## NiPd14Au (space group Amm2)
r2SCAN results
theoretical band gap in the presence of spin-orbit coupling: 0.00 eV

## Co2Zr3B2N3 (space group I4/mmm)
r2SCAN results
average imaginary part of the interband relative permittivity (800–2500 nm): 14

## trigonal BiNi2Te3 (space group P-3m1, No. 164)
r2SCAN+rVV10 results
CIE 1976 lightness: 83
CIELAB a*: 0.00
b* coordinate in CIELAB colour space: 5
chroma (C*_ab): 5

## orthorhombic FePd2Pt3 (space group Cmmm, No. 65)
r2SCAN results
first-neighbor distance r(Fe–Pt): 2.65 Å
first-neighbor distance r(Pd–Pt): 2.69 Å
nearest-neighbour Pd–Pd distance: 2.73 Å

## tetragonal La3Cu2Zn (space group P4/mmm, No. 123)
r2SCAN results
shear modulus of elasticity: 22.4 GPa
elastic modulus: 59.1 GPa
transverse contraction ratio: 0.32
calculated density: 6.75 g/cm³
bulk modulus: 54.1 GPa
universal elastic anisotropy (A_U): 0.14

## monoclinic Ca3La2Sb3O14 (space group C2/m, No. 12)
r2SCAN results
shear modulus of elasticity: 78.5 GPa
elastic modulus: 199 GPa
transverse contraction ratio: 0.26
calculated density: 5.44 g/cm³
bulk modulus: 140 GPa
universal elastic anisotropy (A_U): 0.12

## SiPI (space group Pca21)
r2SCAN+rVV10 results
V_zz at the Si nucleus: 2.48 ×10²¹ V/m²
EFG asymmetry parameter η at the Si site: 0.22
V_zz at the P nucleus: -6.72 ×10²¹ V/m²
EFG asymmetry parameter η at the P site: 0.11
V_zz at the I nucleus: 73.6 ×10²¹ V/m²
EFG asymmetry parameter η at the I site: 0.04

## orthorhombic Y2ZnGe3 (space group Pnma, No. 62)
r2SCAN results
density of states at the Fermi energy: 0.17 per eV per atom

## Ca2Ni4SnSi (space group P-3m1)
r2SCAN results
absorption cross section per particle volume (C_abs/V) for a small sphere immersed in water, 400 to 700 nm: 28 μm²/μm³
absorption cross section per particle volume (C_abs/V) for a small sphere immersed in water, 700 to 1350 nm: 7.1 μm²/μm³

## monoclinic Ag3PbCl8 (space group Cm, No. 8)
r2SCAN+rVV10 results
net magnetization: 0.18 μB per atom

## MoO2-type TcO2
HSE06 results
theoretical band gap: 1.78 eV

## orthorhombic AuGeTe2 (space group Pmm2, No. 25)
r2SCAN+rVV10 results
per-atom electron population of the occupied Au(5d) states: 9.6
gold 5d band centre (filled states only, Fermi level at zero): -4.47 eV
per-atom electron population of the occupied Ge(4s) states: 1.8
germanium 4s band centre (filled states only, Fermi level at zero): -7.92 eV
per-atom electron population of the occupied Ge(4p) states: 2.3
per-atom electron population of the occupied Te(5s) states: 1.8

## orthorhombic Na3Al2(PO4)2F3 (space group Cmc2_1, No. 36)
HSE06 results
theoretical band gap: 6.75 eV

## tetragonal ordered PbZr0.5Ti0.5O3 (space group P4mm, No. 99)
HSE06 results
theoretical smallest direct gap: 3.55 eV
theoretical band gap in the presence of spin-orbit coupling: 2.99 eV
theoretical E_g^dir (with SOC): 3.53 eV

## monoclinic C10H10ClN3O2S (space group Cc, No. 9)
r2SCAN+rVV10 results
magnitude of the Cl quadrupole coupling constant: 76.1 MHz
Cl NQR frequency ν_NQR (highest line): 38.2 MHz

## orthorhombic CaLaSi (space group Pnma, No. 62)
r2SCAN results
per-atom electron population of the occupied La(5d) states: 2.2
lanthanum 5d band centre (filled states only, Fermi level at zero): -1.45 eV
per-atom electron population of the occupied La(4f) states: 0.1
lanthanum 4f band centre (filled states only, Fermi level at zero): -1.14 eV
per-atom electron population of the occupied Si(3p) states: 3.6
silicon 3p band centre (filled states only, Fermi level at zero): -1.61 eV

## monoclinic MnSnF4 (space group C2, No. 5)
r2SCAN+U+rVV10 results
net magnetization: 0.00 μB per atom

## tetragonal ordered NbW0.2Mo0.8 (space group P4/mmm, No. 123)
r2SCAN results
reflectance at 450 nm: 57 %
reflectance at 550 nm: 53 %
reflectance at 633 nm: 57 %
reflectance at 650 nm: 59 %

## orthorhombic SrMnS2 (space group Cmcm, No. 63)
r2SCAN results
electron DOS mass m_de: 0.97 m0
CB effective density of states at 300 K: 2.4e+19 per cm³
CB1–CB2 separation within the CBM spin channel: 0.37 eV
valence-band hole effective mass: 1.8 m0
density of states effective mass of holes: 2.8 m0
N_v at 300 K: 1.2e+20 per cm³

## SrNi2BiSb (space group P21/m)
r2SCAN results
bare Drude plasma energy: 3.66 eV
minimum Drude plasma frequency over polarization directions: 2.19 eV
lowest-energy plasmon: 13.79 eV
−ε_1/ε_2 at 633 nm: 0.31
solar absorptivity of the opaque material: 44 %
luminous transmittance of a 10 nm thick film: 49 %

## hexagonal Hf6RhSn2 (space group P-62m, No. 189)
r2SCAN results
theoretical band gap: 0.00 eV

## trigonal WMo2Te2S4 (space group P3m1, No. 156)
r2SCAN+rVV10 results
absorption cross section per particle volume (C_abs/V) for a small sphere immersed in water, 400 to 700 nm: 5.7 μm²/μm³
absorption cross section per particle volume (C_abs/V) for a small sphere immersed in water, 700 to 1350 nm: 1.3 μm²/μm³

## tetragonal SrNiRhSn2 (space group P4/nmm, No. 129)
r2SCAN results
second-order elastic constant C11: 146 GPa
second-order elastic constant C12: 56.2 GPa
second-order elastic constant C13: 68.2 GPa
second-order elastic constant C33: 125 GPa
second-order elastic constant C44: 43.5 GPa
second-order elastic constant C66: 47.2 GPa

## monoclinic Y2ScZr3N6 (space group C2/m, No. 12)
r2SCAN results
remark: metallic, and in good metals electrons carry most of the heat
bulk/shear modulus ratio: 1.39
longitudinal wave velocity: 8.28 km s⁻¹
transverse wave speed c_T: 5.02 km s⁻¹
v_m: 5.55 km s⁻¹
θ_Debye: 708 K
κ_ph,min: 1.9 W m-1 K-1